## CaF2 [Fm-3m], Sc on Ca's site
r2SCAN with HSE06 band edges results
remark: such peaks were too low in GaN; this method missed its lab check on levels
PL peak position for radiative hole capture by the 0 charge state: 5.98 eV

## perovskite SrTiO3, (111) film clamped to the lattice of SrMoO3, space group Cc
r2SCAN+rVV10 results
remark: not checked against measurements; functionals give different space groups
ΔE_strain relative to the unstrained structure: 32.5 meV per formula unit
⟨σ∥⟩ (tension positive): 5.2 GPa
ε_biaxial (positive in tension): 1.63 %

## 4H-SiC, Ru atom occupying a C lattice site, 4H polytype, quasi-cubic (k) C site, neutral, 1e20 defects/cm³
PBEsol (partly with r2SCAN force constants) + T-matrix and Boltzmann transport results
remark: the same calculation in r2SCAN missed its lab check; from a small supercell, whose images affect the defect strongly
κL (⊥ c, 300 K): 149 W/(m K)
κL ∥ c at room temperature: 133 W/(m K)

## intermediate in the aqueous oxidation of the Si-Si bond of SiH(OH)-Si on an edge of a ten-atom cage cut from silicon and capped with H, as on a (100) face (a cluster model of silicon) by HO2⁻, 3 further explicit waters, etchant at 1 mol/L, multistep oxidation; at this point: adduct
B3LYP-D4/C-PCM results
Si–Si distance to the leaving group: 2.384 Å

## ZrCu₂Zn [Fm3̄m, #225]
RPBE + Boltzmann transport with electron-phonon scattering results
remark: the same calculation in r2SCAN missed its lab check on Hall coefficients for a constant mean free path
initial slope dρ_H/dB of the ordinary Hall resistivity at 295 K (negative if electron-like): 1.31 ×10⁻¹⁰ m³/C
Hall mobility limited by electron-phonon scattering at T = 295 K: 6.0 cm²/Vs

## non-crystalline InGaZnO₄ with 6.9 surface OH per nm², reaction O-H* + O-SiH2(NEt2)* → (O)2SiH2* + HNEt2 (later ligand exchange; following O-H* + SiH2(NEt2)2 → O-SiH2(NEt2)* + HNEt2; the grafted Si is bonded to one O of the surface), 1.16 nm² cell
r2SCAN+rVV10 results
remark: may be largely strain; one patch of a glass that a learned potential made
zero-point vibrational energy (ZPVE) correction to the reaction energy for forming the separated products: -0.01 eV

## amorphous MoO3 with 4.1 OH per nm² (a model of molybdenum's native oxide), reaction O-H* + HfCl4 → O-HfCl3* + HCl at a full inhibitor layer of acetic acid (bound by AcOH + OH* → C2H3O2* + H2O; 4.1 per nm²), less one molecule per cell,, 1.46 nm² cell, gas at 10 Pa
transition-state theory on rev-vdW-DF2//r2SCAN+rVV10 results
remark: not checked against measurements; a structure isn't fully relaxed; from a constrained structure, not a true saddle; one patch of a glass that a learned potential made; the reference layer relaxed to a lower form; the true top may be higher; with estimated vibrations
activation energy for reaction out of the adsorbed state from the Arrhenius equation at 250 °C: 0.29 eV
log10[k(250 °C)/s⁻¹] for the adsorbed precursor state reacting: 10.3
base-10 logarithm of the reactive sticking coefficient, 250 °C: -0.1

## the reaction CH2CCHCCH2* → CH2CCHCCH* + H* on Al/Ni-terminated NiAl(110)
RPBE//rev-vdW-DF2 results
forward barrier Ea,fwd, referenced to the adsorbed reactant: 1.19 eV

## neutral C atom interacting with a neutral Ca atom in vacuum, lowest electronic state found, relative to the separate atoms
scalar-relativistic ωB97M-V results
remark: not checked against measurements
interatomic potential energy U(r) at r = 1.4 Å: 3.116 eV
interatomic potential energy U(r) at r = 1.5 Å: 1.720 eV
interatomic potential energy U(r) at r = 1.6 Å: 0.779 eV
interatomic potential energy U(r) at r = 1.8 Å: -0.466 eV
interatomic potential energy U(r) at r = 2 Å: -1.610 eV

## bare a-Al₂O₃ slab, reaction Al(CH3COO)3* + 3 H* (on O) → Al vacancy holding 3 H + Al(CH3COO)3(g) at a top Al atom (originally bonded to 3 O), 1.11 nm² cell
rev-vdW-DF2//r2SCAN+rVV10 results
remark: not checked against measurements; one patch of a glass that a learned potential made
energy required for desorption of the etch product: 3.74 eV

## Si–C bond cleavage in Si(NH₂)₃-CH₂SiH₃ (a cluster model of SiCN) by HF in aqueous solution, 3 further explicit waters, etchant at 1 mol/L, associative path
ωB97M-V/SMD//B3LYP-D4 results
remark: this method missed its lab check; the change with temperature is unreliable; probably overstates the barrier, as another protonated group would leave first
activation free energy at 80 °C (largest rise from the reactants or any earlier minimum, on or off the pathway): 123.6 kJ mol⁻¹
log10 of the per-bond transition state theory rate in s⁻¹ at 80 °C in 1 M etchant: -5.4

## reaction CH3OH* → CH3* + OH* on Rh(111) precovered with 1.9 acac per nm², 1.57 nm² cell, acac: acetylacetonate
harmonic transition-state theory on r2SCAN+rVV10//rev-vdW-DF2 results
remark: the same calculation in rev-vdW-DF2 missed its lab check on clean surfaces' barriers; the slab's lower magnetic state isn't used
log10(k1/s⁻¹), forward step, T = 200 °C: -6.5
log10(k1/s⁻¹), forward step, T = 300 °C: -3.1
log10(k1/s⁻¹), forward step, T = 400 °C: -0.7
300 °C reverse rate constant per site at unit coverages, log10(k/s⁻¹): -5.1
decadic logarithm of the reactive sticking coefficient at 300 °C in the absence of blocking by the layer: -10.5

## neutral Na atom interacting with a neutral Cl atom in vacuum, lowest electronic state found, spin-unrestricted
scalar-relativistic ωB97M-V results
remark: unlike r2SCAN's
N↑ − N↓ at 0.125 Å separation: 2
N↑ − N↓ at 0.15 Å separation: 2
N↑ − N↓ at 0.2 Å separation: 2
N↑ − N↓ at 0.25 Å separation: 2
N↑ − N↓ at 0.3 Å separation: 2
N↑ − N↓ at 0.4 Å separation: 2

## gaseous Sn(NMe2)4⁻, doublet, anion of: tetrakis(dimethylamido)tin (TDMASn)
ωB97X-D3(BJ) results
shortest Sn–N bond length (central atom to ligand): 2.069 Å
max. central atom-ligand distance d(Sn-N): 2.199 Å
smallest N–Sn–N bond angle: 91 deg
largest ∠N–Sn–N: 166 deg

## monoclinic ZrO2 [P21/c], vacancy of O next to a vacancy of O, charge -1, spin 1/2, on the O site with 4 Zr at a mean 2.21 Å and the O site with 4 Zr at a mean 2.21 Å, about Ci symmetry, nucleus: Zr with 7 O at 2.03 to 2.29 Å, 3.93 Å from the atom with the most spin, mean of 2 alike
HSE results
remark: hardly checked against measurements for such a metal; much of the isotropic part may be the PAW potential's error; the isotropic part is numerically unsure by about 3 MHz; the orbital term is left out, and may be large; the isotropic part lacks core polarization
⁹¹Zr hyperfine interaction tensor eigenvalue closest to zero: -2.44 MHz
intermediate-magnitude principal value of the ⁹¹Zr hyperfine tensor: -2.63 MHz
⁹¹Zr hyperfine interaction tensor eigenvalue of greatest magnitude: -3.06 MHz

## gaseous Ir(EtCp)(cod), name: (1,5-cyclooctadiene)(ethylcyclopentadienyl)iridium
B2GP-PLYP-D3(BJ)//ωB97X-D3(BJ) results
remark: not checked against measurements; the ion is at best metastable
adiabatic electron affinity (AEA): -0.73 eV
vertical electron detachment energy of the anion: 0.31 eV

## aqueous-phase Si–N bond cleavage by H2O in the silicon nitride model cluster Si(OH)₃-NHSiF₃, 3 further explicit waters, in pure water, associative path
ωB97M-V/SMD//B3LYP-D4 results
remark: this method missed its lab check; the change with temperature is unreliable; ωB97M-V's Si-N barriers are far below those from measured etch rates
ΔG‡(80 °C, largest rise from reactants or any earlier minimum): 97.9 kJ mol⁻¹
log10 k (Eyring, per bond, k in s⁻¹, 80 °C, pure water): -1.6
ΔG‡(160 °C, largest rise from reactants or any earlier minimum): 114.4 kJ mol⁻¹
log10 k (Eyring, per bond, k in s⁻¹, 160 °C, pure water): -0.8

## rutile-type TiO₂ with 1 Zr substituted for Ti per 8 formula units, (110) film clamped to the lattice of MoO2, space group Cm, the ideal rutile cell's axes a ≤ b, single domain at 0 K and fixed strain
GGA-PBEsol results
remark: the same calculation in r2SCAN+rVV10 missed its lab check; for one orientation of the dopants; the cell is polar, so this may be a frozen ferroelectric's response; undoped rutile TiO2 comes out much too soft
large-signal εr (E ⊥ film plane, ±1 MV/cm): 88.2
induced polarization along the film normal at E = 1 MV/cm: 7.72 μC/cm²
stored energy density U (E = 1 MV/cm, out of plane): 3.76 J/cm³

## amorphous Hf₂Si₂O₅N₂ network, reaction Hf-O + HF → Hf-F + H-O of one molecule with one Hf-O bond, at one 1.89 Å bond picked as typical, with the attacked Hf bonded to 3 O and 2 N, and the leaving O to 1 Si and 1 Hf at an angle of 157° to the bond, with the molecule beside it, before it reacts
r2SCAN+rVV10 results
remark: a learned potential made the glass
Bader charge on Hf at the site of attack: 2.54 e
Bader effective charge of the departing O atom: -1.44 e
AIM charge on the fluorine atom from the reactant molecule: -0.82 e
Bader charge on the transferred H atom: 0.75 e

## W_3/ML-MoTe₂ (ML = monolayer), lowest form found, unreacted with the surface
GGA-PBEsol results
remark: the same calculation in r2SCAN+rVV10 missed its lab check; the flat form isn't level
E_form per atom (vs. bulk metal): 4.43 eV
mean adsorption energy per atom relative to free atoms (positive = exothermic): 4.71 eV

## H-covered Si(100)-(2×1) at 1 ML (one H per dimer atom), reaction Si-H* + BCl3 → Si-BCl2* + HCl (ligand exchange on a hydrogen-ended surface), 1.18 nm² cell
ωB97M-V//r2SCAN+rVV10 results
remark: not checked against measurements
adsorption energy before reaction (negative if bound): -0.33 eV
energy change on going from the separated reactants to the separated products: 0.55 eV
reaction energy from separated reactants to adsorbed products, before desorption: 0.35 eV
desorption energy of the gas-phase product: 0.20 eV

## amorphous Ga-Zn oxide (Ga:Zn = 5:1), O atom (bonded to 3 Ga; 2.73 Å from the defect) at interstitial H (charge +1; as a hydroxyl; nearest metals Ga at 2.3 Å, Ga at 2.4 Å, Ga at 2.5 Å, Ga at 2.5 Å and Ga at 3.1 Å)
r²SCAN results
remark: not checked against measurements; a learned potential made the glass; without the cell's charged background, about 0.2 eV higher per unit of positive charge; with the core hole its sign may differ
O 1s binding energy shift in the initial-state approximation, relative to the O mean in the pristine film: 0.61 eV
O 1s binding energy shift in the initial-state approximation, relative to the same atom without the defect: 0.52 eV

## gaseous Te(OEt)2, name: diethoxotellurium
ωB97X-D3(BJ) results
ZPE: 3.857 eV

## clean Ru(0001), reaction Hf(NMe2)4 → Hf(NMe2)3* + NMe2* (Hf(NMe2)4 = tetrakis(dimethylamido)hafnium) at a full inhibitor layer of pivalic acid (bound by tBuCOOH → C5H9O2* + ½ H2; 3.8 per nm²), less one molecule per cell,, 1.57 nm² cell, gas at 10 Pa
transition-state theory on r2SCAN+rVV10 results
remark: not checked against measurements; from a constrained structure, not a true saddle; the inhibitors move aside, over an unknown barrier; with estimated vibrations
log10 of the prefactor of the reaction from the adsorbed state in s⁻¹ at 250 °C: 8.6
log10[k(250 °C)/s⁻¹] for the adsorbed precursor state reacting: -23.0

## the gas-phase ligand exchange TaCl5 + Si2H6 → TaHCl4 + SiH3SiH2Cl
ωB97M-V//ωB97X-D3(BJ) results
transmission coefficient κ (Eckart tunneling, highest TS, 100 °C): 1
transmission coefficient κ (Eckart tunneling, highest TS, 200 °C): 1
transmission coefficient κ (Eckart tunneling, highest TS, 300 °C): 1
transmission coefficient κ (Eckart tunneling, highest TS, 400 °C): 1

## polar o-phase (Pca21) Hf₀.₅Zr₀.₅O₂ (010) film with 6 layers of metal ions and vacuum on both sides, polar axis c, Hf and Zr in alternate planes, with 1 HF taken up on each face per 27 Å² cell
r2SCAN+rVV10 results
remark: not checked against measurements
surface energy γ (mean of both faces, relative to the crystal and free HF at 0 K): 0.70 J m-2
energy above the monoclinic bulk (space group P21/c), with HF referenced to the free molecule at 0 K: 230.9 meV per cation
bulk energy difference ΔE, parent phase minus monoclinic (P21/c) phase: 38.7 meV per cation
integral adsorption energy per HF, starting from the uncovered film (negative for exothermic uptake): -2.496 eV

## monoclinic HfO2 [P21/c], interstitial B, charge +2, spin 1/2, about C1 symmetry, nucleus: O with 1 B at 1.44 Å and 3 Hf at 2.15 to 2.26 Å, 1.44 Å from the atom with the most spin
PBEsol on HSE06 geometries results
remark: this charge is never the stable one
isotropic hyperfine parameter a for ¹⁷O: -26.9 MHz
¹⁷O axial hyperfine parameter b with A∥ = a + 2b: -10.0 MHz
e²qQ/h for ¹⁷O: -2.72 MHz
Voronoi atomic spin population ρ: 0.065 electrons

## gaseous TaF4(OtBu)
PBE0-D3(BJ) results
magnitude of the dipole moment: 4.73 D
HOMO energy level: -9.62 eV
calculated frontier orbital energy gap: 8.15 eV
E_ZPVE: 353.7 kJ mol⁻¹
standard molar entropy at 298 K: 482 J/(mol K)
harmonic wavenumber of the strongest infrared band: 1056 cm-1

## ZnSe [F4̄3m, #216], slip by 1/2[1-10] on (111), in the shuffle set, under 3% tensile strain along the plane's normal, counting the work against that constant stress
LDA on r2SCAN geometries results
remark: not checked against measurements
unstable stacking energy, atoms relaxed only perpendicular to the fault plane: 858 mJ/m²

## alpha-quartz SiO₂, H interstitial complexed with a C atom occupying an O lattice site, net spin 0 μB at charge +1 and 1 μB at charge 0
HSE results
remark: such barriers missed their lab check, and real ones can be far lower
hole capture barrier Eb (classical, CCD, initial charge state q = 0): 0.09 eV
Marcus barrier for hole capture in charge state 0: 0.06 eV

## near-interface hydrogen interstitial in SiO₂/4H-SiC(11̄00), 0.1 Å into the 4H-SiC from interface 1, bonded to 1 O at charge +1, bonded to 1 O at charge -1, Fermi level at the VBM of 4H-SiC, against H2 molecules
HSE results
remark: one site in one model; its depth differs with its charge; not checked against measurements
formation energy of the +1 charge state: -1.12 eV

## Al monovacancy on the Al termination of CsCl-type RuAl(100), ideal cut, lowest-energy termination
RPBE results
remark: the same calculation in r2SCAN missed its lab check on pure metals' adatoms; uses lower magnetic states in which it wasn't relaxed
migration energy Em: 1.35 eV
effective diffusion barrier, formation energy plus migration barrier, stoichiometric crystal at 300 °C: 2.50 eV